First-principles data

amorphous mixed oxide of indium, gallium and zinc in the atomic proportions 2:1:3, O atom (bonded to 4 In at 2.11 to 2.22 Å), pristine, quenched model 7 by r2SCAN with semicore states (remark: such values missed their lab check; a learned potential made the glass) -> ¹⁷O C_Q 2.19 MHz
amorphous In-Ga-Zn oxide (In:Ga:Zn = 3:2:1), O atom (bonded to 3 In and 1 Ga; 2.52 Å from the defect) at interstitial H (charge -1; as H on metal; nearest metals Ga at 1.7 Å, In at 2.1 Å, In at 2.1 Å, In at 2.9 Å and Ga at 3.2 Å) by LAK on r2SCAN geometries (remark: such values missed their lab check; a learned potential made the glass; usually not the lowest form at this charge) -> ¹⁷O C_Q 2.20 MHz
non-crystalline In-Ga oxide of metal composition In:Ga = 1:5, O atom (bonded to 4 Ga at 1.84 to 2.21 Å), pristine, quenched model 8 by r2SCAN with semicore states (remark: such values missed their lab check; a learned potential made the glass) -> ¹⁷O C_Q -2.14 MHz
non-crystalline In-Zn oxide of metal composition In:Zn = 5:1, O atom (bonded to 4 In; 2.89 Å from the defect) at an O vacancy holding one H (charge +1; as H on metal; the missing O was bonded to 3 In; nearest metals In at 1.9 Å, In at 2.0 Å, In at 2.1 Å, In at 3.6 Å and In at 3.7 Å) by HSE06 on r2SCAN geometries (remark: such values missed their lab check; a learned potential made the glass) -> ¹⁷O C_Q 5.07 MHz
non-crystalline Ga-Zn oxide of metal composition Ga:Zn = 5:1, O atom (bonded to 3 Ga; 3.82 Å from the defect) at an O vacancy holding one H (charge +1; as H on metal; the missing O was bonded to 2 Ga and 1 Zn; nearest metals Ga at 1.8 Å, Ga at 2.2 Å, Zn at 2.4 Å, Ga at 2.9 Å and Ga at 3.1 Å) by HSE06 on r2SCAN geometries (remark: such values missed their lab check; a learned potential made the glass) -> ¹⁷O C_Q 4.52 MHz
amorphous mixed oxide of indium, gallium and zinc in the atomic proportions 10:1:1, O atom (bonded to 3 In and 1 Zn; 3.13 Å from the defect) at an O vacancy holding one H (charge +1; as H on metal; the missing O was bonded to 2 In and 1 Ga; nearest metals Ga at 2.0 Å, In at 2.3 Å, In at 2.7 Å, Zn at 3.7 Å and Ga at 3.8 Å) by LAK on r2SCAN geometries (remark: such values missed their lab check; a learned potential made the glass; the sign means little, as η is near 1) -> ¹⁷O C_Q 2.62 MHz
non-crystalline In-Ga oxide of metal composition In:Ga = 1:1, O atom (bonded to 3 In; 2.20 Å from the defect) at interstitial H (charge +1; as a hydroxyl; nearest metals In at 2.6 Å, In at 2.6 Å, In at 3.0 Å, In at 3.4 Å and In at 3.4 Å) by HSE06 on r2SCAN geometries (remark: such values missed their lab check; a learned potential made the glass; the sign means little, as η is near 1) -> ¹⁷O C_Q -3.19 MHz
In₂O₃ with an amorphous structure, O atom (bonded to 4 In at 2.11 to 2.33 Å), pristine, quenched model 7 by r2SCAN with semicore states (remark: such values missed their lab check; a learned potential made the glass) -> ¹⁷O C_Q 2.31 MHz
amorphous Ga-Zn oxide (Ga:Zn = 1:1), O atom (bonded to 1 Ga and 3 Zn; 3.61 Å from the defect) at an O vacancy (charge +2; the missing O was bonded to 3 Ga; nearest metals Ga at 1.8 Å, Ga at 2.2 Å, Ga at 2.5 Å, Zn at 2.9 Å and Zn at 3.8 Å) by DFT-r2SCAN (remark: such values missed their lab check; a learned potential made the glass; includes a lasting rearrangement of the glass) -> ¹⁷O C_Q -1.13 MHz, asymmetry ηQ of the quadrupole coupling tensor 0.46
non-crystalline In-Zn oxide of metal composition In:Zn = 1:5, O atom (neighbours Zn at 1.92 Å (which has 4 O), Zn at 1.95 Å (3 O), Zn at 2.04 Å (4 O), Zn at 2.08 Å (4 O); 3.32 Å from the defect) at an O vacancy (charge 0; the missing O was bonded to 1 In and 3 Zn; nearest metals Zn at 1.7 Å, In at 1.8 Å, Zn at 2.1 Å, Zn at 2.2 Å and Zn at 3.2 Å) by LAK on r2SCAN geometries (remark: such values missed their lab check; a learned potential made the glass; includes a lasting rearrangement of the glass) -> ¹⁷O C_Q 3.51 MHz, asymmetry ηQ of the quadrupole coupling tensor 0.12
non-crystalline In-Zn oxide of metal composition In:Zn = 2:1, O atom (bonded to 3 In and 1 Zn at 2.11 to 2.27 Å), pristine, quenched model 5 by r2SCAN with semicore states (remark: such values missed their lab check; a learned potential made the glass) -> ¹⁷O C_Q 3.37 MHz
non-crystalline Ga-Zn oxide of metal composition Ga:Zn = 2:1, O atom (bonded to 2 Ga and 1 Zn; 3.89 Å from the defect) at an O vacancy with one H 3.4 Å away (charge +1; as H on metal; the missing O was bonded to 2 Ga and 1 Zn; the metals nearest to the vacant site are Ga at 1.7 Å, Ga at 2.0 Å, Zn at 2.1 Å, Ga at 3.3 Å and Zn at 3.4 Å) by LAK on r2SCAN geometries (remark: such values missed their lab check; a learned potential made the glass) -> ¹⁷O C_Q 5.25 MHz
amorphous mixed oxide of indium, gallium and zinc in the atomic proportions 1:3:2, O atom (bonded to 2 Ga and 1 Zn; 2.48 Å from the defect) at an O vacancy holding one H (charge -1; as H on metal; the missing O was bonded to 2 Ga and 1 Zn; nearest metals Ga at 1.5 Å, Ga at 1.7 Å, Zn at 2.3 Å, Ga at 3.2 Å and Ga at 3.3 Å) by LAK on r2SCAN geometries (remark: such values missed their lab check; a learned potential made the glass; metals trap two of the electrons, and in HSE06 such forms are almost never as stable as charge +1) -> ¹⁷O C_Q 4.77 MHz
amorphous In-Ga-Zn oxide (In:Ga:Zn = 2:3:1), O atom (bonded to 2 Ga and 1 Zn; 3.46 Å from the defect) at interstitial H (charge -1; as a hydroxyl; nearest metals Zn at 2.3 Å, Zn at 2.4 Å, Ga at 2.5 Å, Ga at 2.6 Å and Zn at 2.7 Å) by HSE06 on r2SCAN geometries (remark: such values missed their lab check; a learned potential made the glass; metals trap two of the electrons, and in HSE06 such forms are almost never as stable as charge +1) -> ¹⁷O C_Q 6.33 MHz
amorphous In-Ga-Zn oxide (In:Ga:Zn = 1:1:2), O atom (bonded to 2 In and 2 Zn; 2.58 Å from the defect) at an O vacancy with one H 2.1 Å away (charge -1; as H on metal; the missing O was bonded to 2 Ga and 1 Zn; the metals nearest to the vacant site are Ga at 1.4 Å, Ga at 1.4 Å, Zn at 2.1 Å, In at 3.1 Å and Zn at 3.1 Å) by HSE06 on r2SCAN geometries (remark: such values missed their lab check; a learned potential made the glass; metals trap two of the electrons, and in HSE06 such forms are almost never as stable as charge +1) -> ¹⁷O C_Q 1.72 MHz
non-crystalline In-Zn oxide of metal composition In:Zn = 1:2, O atom (bonded to 4 In; 3.31 Å from the defect) at an O vacancy holding one H (charge +1; as H on metal; the missing O was bonded to 1 In and 3 Zn; nearest metals Zn at 1.7 Å, In at 1.9 Å, Zn at 2.2 Å, Zn at 2.7 Å and In at 3.3 Å) by LAK on r2SCAN geometries (remark: such values missed their lab check; a learned potential made the glass) -> ¹⁷O C_Q -2.57 MHz
non-crystalline Ga-Zn oxide of metal composition Ga:Zn = 1:2, O atom (bonded to 4 Zn; 3.38 Å from the defect) at an O vacancy (charge +2; the missing O was bonded to 4 Zn; nearest metals Zn at 2.4 Å, Zn at 2.5 Å, Zn at 2.7 Å, Zn at 2.8 Å and Zn at 3.2 Å) by DFT-r2SCAN (remark: such values missed their lab check; a learned potential made the glass) -> ¹⁷O C_Q -2.59 MHz, asymmetry ηQ of the quadrupole coupling tensor 0.45
amorphous In-Ga oxide (In:Ga = 3:1), O atom (bonded to 2 In and 1 Ga; to 2 In and 2 Ga without the defect; 3.22 Å from the defect) at an O vacancy (charge +2; the missing O was bonded to 3 In; nearest metals In at 2.2 Å, In at 2.3 Å, In at 2.4 Å, Ga at 3.6 Å and Ga at 3.8 Å) by HSE06 on r2SCAN geometries (remark: such values missed their lab check; a learned potential made the glass; includes a lasting rearrangement of the glass) -> ¹⁷O C_Q 4.94 MHz
non-crystalline In-Ga oxide of metal composition In:Ga = 2:1, O atom (neighbours Ga at 1.88 Å (which has 4 O), In at 2.22 Å (5 O), In at 2.26 Å (5 O); 3.93 Å from the defect) at an O vacancy holding one H (charge +1; as H on metal; the missing O was bonded to 4 In; nearest metals In at 2.0 Å, In at 2.3 Å, In at 2.4 Å, In at 2.5 Å and In at 3.3 Å) by DFT-r2SCAN (remark: such values missed their lab check; a learned potential made the glass; includes a lasting rearrangement of the glass) -> ¹⁷O C_Q 4.85 MHz, asymmetry ηQ of the quadrupole coupling tensor 0.53
amorphous mixed oxide of indium, gallium and zinc in the atomic proportions 4:1:1, O atom (bonded to 1 In, 1 Ga and 1 Zn; 2.67 Å from the defect) at interstitial H (charge +1; as a hydroxyl; nearest metals In at 2.5 Å, Zn at 2.5 Å, In at 2.6 Å, In at 2.8 Å and In at 3.0 Å) by HSE06 on r2SCAN geometries (remark: such values missed their lab check; a learned potential made the glass) -> ¹⁷O C_Q 4.80 MHz
non-crystalline In-Ga oxide of metal composition In:Ga = 1:2, O atom (bonded to 1 In and 2 Ga; 3.63 Å from the defect) at an O vacancy (charge 0; the missing O was bonded to 3 In and 1 Ga; nearest metals In at 1.7 Å, Ga at 2.1 Å, In at 2.3 Å, In at 2.4 Å and Ga at 3.0 Å) by HSE06 on r2SCAN geometries (remark: such values missed their lab check; a learned potential made the glass) -> ¹⁷O C_Q 4.38 MHz
amorphous mixed oxide of indium, gallium and zinc in the atomic proportions 1:3:6, O atom (bonded to 2 Ga and 1 Zn; 3.04 Å from the defect) (the lower in coupling of 2 such) at an O vacancy (charge 0; the missing O was bonded to 1 Ga and 3 Zn; nearest metals Zn at 1.5 Å, Ga at 1.6 Å, Zn at 2.0 Å, Zn at 2.7 Å and Zn at 3.5 Å) by LAK on r2SCAN geometries (remark: such values missed their lab check; a learned potential made the glass) -> ¹⁷O C_Q 5.02 MHz
amorphous In-Ga-Zn oxide (In:Ga:Zn = 1:4:1), O atom (bonded to 1 In and 2 Ga; 3.84 Å from the defect) at interstitial H (charge -1; as H on metal; nearest metals In at 1.8 Å, Ga at 2.2 Å, Ga at 2.5 Å, Ga at 2.7 Å and In at 2.8 Å) by LAK on r2SCAN geometries (remark: such values missed their lab check; a learned potential made the glass; usually not the lowest form at this charge; includes a lasting rearrangement of the glass) -> ¹⁷O C_Q 3.94 MHz
Ga₂O₃ with an amorphous structure, O atom (bonded to 3 Ga; 3.43 Å from the defect) at an O vacancy (charge +2; the missing O was bonded to 3 Ga; nearest metals Ga at 1.9 Å, Ga at 1.9 Å, Ga at 2.0 Å, Ga at 3.1 Å and Ga at 3.2 Å) by DFT-r2SCAN (remark: such values missed their lab check; a learned potential made the glass) -> ¹⁷O C_Q 4.26 MHz, asymmetry ηQ of the quadrupole coupling tensor 0.33